DFT results

* Ca(N3)2 (space group Fddd), free carriers (electrons): HSE06 + spin-orbit coupling Seebeck coefficient S at T = 600 K and doping concentration 1e+18 cm⁻³ -582 μV K⁻¹, Seebeck coefficient S at T = 600 K and doping concentration 1e+19 cm⁻³ -385 μV K⁻¹, Seebeck coefficient S at T = 600 K and doping concentration 1e+20 cm⁻³ -200 μV K⁻¹, Seebeck coefficient S at T = 600 K and doping concentration 1e+21 cm⁻³ -89 μV K⁻¹
* BaLaCuSe3 (space group Cmcm), holes: HSE06 + spin-orbit coupling Seebeck coefficient S at T = 600 K and doping concentration 1e+18 cm⁻³ 619 μV K⁻¹, Seebeck coefficient S at T = 600 K and doping concentration 1e+19 cm⁻³ 421 μV K⁻¹, Seebeck coefficient S at T = 600 K and doping concentration 1e+20 cm⁻³ 230 μV K⁻¹, Seebeck coefficient S at T = 600 K and doping concentration 1e+21 cm⁻³ 80 μV K⁻¹
* ordered SiSe0.5S1.5 (space group Cm), free carriers (electrons): HSE06 + spin-orbit coupling Seebeck coefficient S at T = 600 K and doping concentration 1e+18 cm⁻³ -618 μV K⁻¹, Seebeck coefficient S at T = 600 K and doping concentration 1e+19 cm⁻³ -420 μV K⁻¹, Seebeck coefficient S at T = 600 K and doping concentration 1e+20 cm⁻³ -226 μV K⁻¹, Seebeck coefficient S at T = 600 K and doping concentration 1e+21 cm⁻³ -74 μV K⁻¹
* BaTi2O5 (space group C2/m), holes: r2SCAN + spin-orbit coupling Seebeck coefficient S at T = 600 K and doping concentration 1e+18 cm⁻³ 717 μV K⁻¹, Seebeck coefficient S at T = 600 K and doping concentration 1e+19 cm⁻³ 518 μV K⁻¹, Seebeck coefficient S at T = 600 K and doping concentration 1e+20 cm⁻³ 320 μV K⁻¹, Seebeck coefficient S at T = 600 K and doping concentration 1e+21 cm⁻³ 122 μV K⁻¹
* Sr2NbO3N (space group Cmcm), holes: HSE06 + spin-orbit coupling Seebeck coefficient S at T = 600 K and doping concentration 1e+18 cm⁻³ 588 μV K⁻¹, Seebeck coefficient S at T = 600 K and doping concentration 1e+19 cm⁻³ 389 μV K⁻¹, Seebeck coefficient S at T = 600 K and doping concentration 1e+20 cm⁻³ 193 μV K⁻¹, Seebeck coefficient S at T = 600 K and doping concentration 1e+21 cm⁻³ 41 μV K⁻¹
* chalcopyrite CuAlSe2, mobile holes (h⁺): r2SCAN + spin-orbit coupling Seebeck coefficient S at T = 600 K and doping concentration 1e+18 cm⁻³ 679 μV K⁻¹, Seebeck coefficient S at T = 600 K and doping concentration 1e+19 cm⁻³ 482 μV K⁻¹, Seebeck coefficient S at T = 600 K and doping concentration 1e+20 cm⁻³ 296 μV K⁻¹, Seebeck coefficient S at T = 600 K and doping concentration 1e+21 cm⁻³ 150 μV K⁻¹
* PbTi3O7 (space group P21/m), free carriers (electrons): HSE06 + spin-orbit coupling Seebeck coefficient S at T = 600 K and doping concentration 1e+18 cm⁻³ -767 μV K⁻¹, Seebeck coefficient S at T = 600 K and doping concentration 1e+19 cm⁻³ -569 μV K⁻¹, Seebeck coefficient S at T = 600 K and doping concentration 1e+20 cm⁻³ -370 μV K⁻¹, Seebeck coefficient S at T = 600 K and doping concentration 1e+21 cm⁻³ -174 μV K⁻¹
* Zr3Pd4Bi4 (space group I-42m), free carriers (electrons): HSE06 + spin-orbit coupling Seebeck coefficient S at T = 600 K and doping concentration 1e+18 cm⁻³ -427 μV K⁻¹, Seebeck coefficient S at T = 600 K and doping concentration 1e+19 cm⁻³ -284 μV K⁻¹, Seebeck coefficient S at T = 600 K and doping concentration 1e+20 cm⁻³ -159 μV K⁻¹, Seebeck coefficient S at T = 600 K and doping concentration 1e+21 cm⁻³ -91 μV K⁻¹
* ordered Mg0.5Cd0.5SiP2 (space group I-4), free carriers (electrons): HSE06 + spin-orbit coupling Seebeck coefficient S at T = 600 K and doping concentration 1e+18 cm⁻³ -468 μV K⁻¹, Seebeck coefficient S at T = 600 K and doping concentration 1e+19 cm⁻³ -275 μV K⁻¹, Seebeck coefficient S at T = 600 K and doping concentration 1e+20 cm⁻³ -126 μV K⁻¹
* ordered Mg0.25Cd0.5Zn0.25Se (space group I-4), free carriers (electrons): r2SCAN + spin-orbit coupling Seebeck coefficient S at T = 600 K and doping concentration 1e+18 cm⁻³ -339 μV K⁻¹, Seebeck coefficient S at T = 600 K and doping concentration 1e+19 cm⁻³ -159 μV K⁻¹, Seebeck coefficient S at T = 600 K and doping concentration 1e+20 cm⁻³ -49 μV K⁻¹
* delafossite AgGaO2 (space group R-3m), mobile holes (h⁺): HSE06 + spin-orbit coupling Seebeck coefficient S at T = 600 K and doping concentration 1e+18 cm⁻³ 777 μV K⁻¹, Seebeck coefficient S at T = 600 K and doping concentration 1e+19 cm⁻³ 579 μV K⁻¹, Seebeck coefficient S at T = 600 K and doping concentration 1e+20 cm⁻³ 381 μV K⁻¹, Seebeck coefficient S at T = 600 K and doping concentration 1e+21 cm⁻³ 189 μV K⁻¹
* ordered Sr0.75Ca0.25Se (space group Cmmm), free carriers (electrons): HSE06 + spin-orbit coupling Seebeck coefficient S at T = 600 K and doping concentration 1e+18 cm⁻³ -578 μV K⁻¹, Seebeck coefficient S at T = 600 K and doping concentration 1e+19 cm⁻³ -381 μV K⁻¹, Seebeck coefficient S at T = 600 K and doping concentration 1e+20 cm⁻³ -192 μV K⁻¹, Seebeck coefficient S at T = 600 K and doping concentration 1e+21 cm⁻³ -59 μV K⁻¹
* Li2BaMg(PO4)2 (space group P-3), holes: HSE06 + spin-orbit coupling Seebeck coefficient S at T = 600 K and doping concentration 1e+18 cm⁻³ 835 μV K⁻¹, Seebeck coefficient S at T = 600 K and doping concentration 1e+19 cm⁻³ 636 μV K⁻¹, Seebeck coefficient S at T = 600 K and doping concentration 1e+20 cm⁻³ 438 μV K⁻¹, Seebeck coefficient S at T = 600 K and doping concentration 1e+21 cm⁻³ 242 μV K⁻¹
* Cs2PtH4 (space group P42/mnm), electrons: HSE06 + spin-orbit coupling Seebeck coefficient S at T = 600 K and doping concentration 1e+18 cm⁻³ -773 μV K⁻¹, Seebeck coefficient S at T = 600 K and doping concentration 1e+19 cm⁻³ -575 μV K⁻¹, Seebeck coefficient S at T = 600 K and doping concentration 1e+20 cm⁻³ -376 μV K⁻¹, Seebeck coefficient S at T = 600 K and doping concentration 1e+21 cm⁻³ -181 μV K⁻¹
* KCd(CO3)F (space group P-6c2), free carriers (electrons): HSE06 + spin-orbit coupling Seebeck coefficient S at T = 600 K and doping concentration 1e+18 cm⁻³ -507 μV K⁻¹, Seebeck coefficient S at T = 600 K and doping concentration 1e+19 cm⁻³ -311 μV K⁻¹, Seebeck coefficient S at T = 600 K and doping concentration 1e+20 cm⁻³ -135 μV K⁻¹
* BaCu2P2S6 (space group P-1), mobile holes (h⁺): r2SCAN + spin-orbit coupling Seebeck coefficient S at T = 600 K and doping concentration 1e+18 cm⁻³ 740 μV K⁻¹, Seebeck coefficient S at T = 600 K and doping concentration 1e+19 cm⁻³ 542 μV K⁻¹, Seebeck coefficient S at T = 600 K and doping concentration 1e+20 cm⁻³ 344 μV K⁻¹, Seebeck coefficient S at T = 600 K and doping concentration 1e+21 cm⁻³ 150 μV K⁻¹
* CsLiN2H4S2O6 (space group P-1), electrons: HSE06 + spin-orbit coupling Seebeck coefficient S at T = 600 K and doping concentration 1e+18 cm⁻³ -500 μV K⁻¹, Seebeck coefficient S at T = 600 K and doping concentration 1e+19 cm⁻³ -304 μV K⁻¹, Seebeck coefficient S at T = 600 K and doping concentration 1e+20 cm⁻³ -129 μV K⁻¹
* TiSnF6 (space group C2/c), mobile holes (h⁺): HSE06 + spin-orbit coupling Seebeck coefficient S at T = 600 K and doping concentration 1e+18 cm⁻³ 724 μV K⁻¹, Seebeck coefficient S at T = 600 K and doping concentration 1e+19 cm⁻³ 525 μV K⁻¹, Seebeck coefficient S at T = 600 K and doping concentration 1e+20 cm⁻³ 329 μV K⁻¹, Seebeck coefficient S at T = 600 K and doping concentration 1e+21 cm⁻³ 143 μV K⁻¹
* Bi2GeO5 (space group Cmc21), free carriers (electrons): HSE06 + spin-orbit coupling Seebeck coefficient S at T = 600 K and doping concentration 1e+18 cm⁻³ -541 μV K⁻¹, Seebeck coefficient S at T = 600 K and doping concentration 1e+19 cm⁻³ -345 μV K⁻¹, Seebeck coefficient S at T = 600 K and doping concentration 1e+20 cm⁻³ -162 μV K⁻¹, Seebeck coefficient S at T = 600 K and doping concentration 1e+21 cm⁻³ -29 μV K⁻¹
* Mg2Sn3O8 (space group P63mc), free carriers (electrons): r2SCAN + spin-orbit coupling Seebeck coefficient S at T = 600 K and doping concentration 1e+18 cm⁻³ -433 μV K⁻¹, Seebeck coefficient S at T = 600 K and doping concentration 1e+19 cm⁻³ -240 μV K⁻¹, Seebeck coefficient S at T = 600 K and doping concentration 1e+20 cm⁻³ -84 μV K⁻¹
* cubic perovskite RbPbCl3, free carriers (electrons): r2SCAN + spin-orbit coupling Seebeck coefficient S at T = 600 K and doping concentration 1e+18 cm⁻³ -378 μV K⁻¹, Seebeck coefficient S at T = 600 K and doping concentration 1e+19 cm⁻³ -193 μV K⁻¹, Seebeck coefficient S at T = 600 K and doping concentration 1e+20 cm⁻³ -71 μV K⁻¹
* Ag2TiO3 (space group C2/c), holes: r2SCAN + spin-orbit coupling (remark: The holes are so heavy that they may hop rather than move in bands, which the calculation assumes) Seebeck coefficient S at T = 600 K and doping concentration 1e+18 cm⁻³ 788 μV K⁻¹, Seebeck coefficient S at T = 600 K and doping concentration 1e+19 cm⁻³ 590 μV K⁻¹, Seebeck coefficient S at T = 600 K and doping concentration 1e+20 cm⁻³ 392 μV K⁻¹, Seebeck coefficient S at T = 600 K and doping concentration 1e+21 cm⁻³ 198 μV K⁻¹
* ZnInAsTe (space group R3m), free carriers (electrons): r2SCAN + spin-orbit coupling (remark: The undoped crystal's own electrons and holes change the coefficient by 10 μV/K or more up to 10¹⁸ per cm³ at 900 K, and the second set's often at heavier doping and lower temperature too. Those values hang on the gap, and on giving electrons and holes the same relaxation time. r2SCAN usually makes a gap too narrow. HSE06 gives these bands a gap of 0.81 eV) Seebeck coefficient S at T = 600 K and doping concentration 1e+18 cm⁻³ -230 μV K⁻¹, Seebeck coefficient S at T = 600 K and doping concentration 1e+19 cm⁻³ -92 μV K⁻¹
* 2H-WS2 (space group P63/mmc), holes: HSE06 + spin-orbit coupling Seebeck coefficient S at T = 600 K and doping concentration 1e+18 cm⁻³ 524 μV K⁻¹, Seebeck coefficient S at T = 600 K and doping concentration 1e+19 cm⁻³ 327 μV K⁻¹, Seebeck coefficient S at T = 600 K and doping concentration 1e+20 cm⁻³ 152 μV K⁻¹, Seebeck coefficient S at T = 600 K and doping concentration 1e+21 cm⁻³ 61 μV K⁻¹
* Sr2NF (space group Fd-3m), mobile holes (h⁺): HSE06 + spin-orbit coupling (remark: The holes are so heavy that they may hop rather than move in bands, which the calculation assumes) Seebeck coefficient S at T = 600 K and doping concentration 1e+18 cm⁻³ 878 μV K⁻¹, Seebeck coefficient S at T = 600 K and doping concentration 1e+19 cm⁻³ 680 μV K⁻¹, Seebeck coefficient S at T = 600 K and doping concentration 1e+20 cm⁻³ 482 μV K⁻¹, Seebeck coefficient S at T = 600 K and doping concentration 1e+21 cm⁻³ 287 μV K⁻¹
* Na3AlAs2 (space group Ibam), free carriers (electrons): HSE06 + spin-orbit coupling Seebeck coefficient S at T = 600 K and doping concentration 1e+18 cm⁻³ -373 μV K⁻¹, Seebeck coefficient S at T = 600 K and doping concentration 1e+19 cm⁻³ -196 μV K⁻¹, Seebeck coefficient S at T = 600 K and doping concentration 1e+20 cm⁻³ -117 μV K⁻¹
* α-SnO (space group P4/nmm), mobile holes (h⁺): HSE06 + spin-orbit coupling Seebeck coefficient S at T = 600 K and doping concentration 1e+18 cm⁻³ -160 μV K⁻¹, Seebeck coefficient S at T = 600 K and doping concentration 1e+19 cm⁻³ 114 μV K⁻¹, Seebeck coefficient S at T = 600 K and doping concentration 1e+20 cm⁻³ 233 μV K⁻¹, Seebeck coefficient S at T = 600 K and doping concentration 1e+21 cm⁻³ 63 μV K⁻¹
* NbVO5 (space group P4/nmm), mobile holes (h⁺): r2SCAN + spin-orbit coupling Seebeck coefficient S at T = 600 K and doping concentration 1e+18 cm⁻³ 813 μV K⁻¹, Seebeck coefficient S at T = 600 K and doping concentration 1e+19 cm⁻³ 614 μV K⁻¹, Seebeck coefficient S at T = 600 K and doping concentration 1e+20 cm⁻³ 416 μV K⁻¹, Seebeck coefficient S at T = 600 K and doping concentration 1e+21 cm⁻³ 222 μV K⁻¹
* In2TeSe (space group P-6m2), electrons: HSE06 + spin-orbit coupling Seebeck coefficient S at T = 600 K and doping concentration 1e+18 cm⁻³ -310 μV K⁻¹, Seebeck coefficient S at T = 600 K and doping concentration 1e+19 cm⁻³ -139 μV K⁻¹, Seebeck coefficient S at T = 600 K and doping concentration 1e+20 cm⁻³ -45 μV K⁻¹
* SrO3 (space group Aea2), holes: r2SCAN + spin-orbit coupling Seebeck coefficient S at T = 600 K and doping concentration 1e+18 cm⁻³ 686 μV K⁻¹, Seebeck coefficient S at T = 600 K and doping concentration 1e+19 cm⁻³ 488 μV K⁻¹, Seebeck coefficient S at T = 600 K and doping concentration 1e+20 cm⁻³ 293 μV K⁻¹, Seebeck coefficient S at T = 600 K and doping concentration 1e+21 cm⁻³ 122 μV K⁻¹
* Ga7BN8 (space group Cm), mobile holes (h⁺): r2SCAN + spin-orbit coupling Seebeck coefficient S at T = 600 K and doping concentration 1e+18 cm⁻³ 723 μV K⁻¹, Seebeck coefficient S at T = 600 K and doping concentration 1e+19 cm⁻³ 525 μV K⁻¹, Seebeck coefficient S at T = 600 K and doping concentration 1e+20 cm⁻³ 329 μV K⁻¹, Seebeck coefficient S at T = 600 K and doping concentration 1e+21 cm⁻³ 152 μV K⁻¹
* BiSeI (space group Pnma), free carriers (electrons): HSE06 + spin-orbit coupling Seebeck coefficient S at T = 600 K and doping concentration 1e+18 cm⁻³ -628 μV K⁻¹, Seebeck coefficient S at T = 600 K and doping concentration 1e+19 cm⁻³ -429 μV K⁻¹, Seebeck coefficient S at T = 600 K and doping concentration 1e+20 cm⁻³ -230 μV K⁻¹, Seebeck coefficient S at T = 600 K and doping concentration 1e+21 cm⁻³ -44 μV K⁻¹